With rSCAN, we obtain for Sn2SSe2Te [P3m1] (remark: doubtful: it includes the strain energy of another functional's geometry) an E_f of -0.10 eV per atom.
Calculations on ScNbSb2Cl2 [#187] with PBE+D3(BJ) yield an E_f of -0.65 eV per atom.
With SevenNet-0 (machine-learned potential), we obtain for InGaScAlS6 [#146] an E_f of -0.95 eV per atom.
With DFT-PBE, we obtain for Sc3HfV6Si6 [Amm2] an E_f of -0.62 eV per atom.